DFT results

hexagonal gallium mononitride, silicon substituting for nitrogen, charge 0, spin 1/2, about C1 symmetry, nucleus: Ga with 3 N at 1.91 to 1.93 Å and 1 Si at 2.31 Å, 2.31 Å from the atom with the most spin; PBEsol on HSE06 geometries; e²qQ/h for ⁶⁹Ga 26.2 MHz; N↑ − N↓ in the atom's Voronoi cell 0.136 electrons